First-principles data

Task: estimate the HSE06 result for substitutional Pb on the Si site (Pb_Si) (site 5 of 5) in Sn3Si5C6Ge2 in No. 1 (1 in 10) (remark: doubtful: the cells may differ in a second way, such as a distortion that only some of them made, so their differences needn't come from the stated change).
Answer: substitution energy 1.5 eV

Q: What does HSE06 give for a neutral B interstitial defect (B_i) in Zr2PdGe2 in No. 127 (30-atom cell)?
A: The density of states within about 0.4 eV of the Fermi energy is 0.291 states/eV per atom.

Q: What does HSE06 give for a neutral Ge-on-Si antisite defect (Ge_Si) in GeSiC3 in No. 8 (50-atom cell, from the pure elements) (remark: doubtful: it includes the strain energy of another functional's geometry)?
A: The ΔEf is 1.4 eV.

Task: estimate the r2SCAN result for RhPO5 in No. 15.
Answer: length of lattice vector a 6.506 Å, b lattice parameter 8.073 Å and lattice constant c 6.958 Å